- MnFe3 intermetallic in Cmmm: PBE lattice constant a 2.806 Å, lattice constant b 3.990 Å, lattice constant c 8.044 Å, density 8.204 g/cm³, mean distance to the nearest neighbour 2.439 Å, shortest distance between two atoms 2.439 Å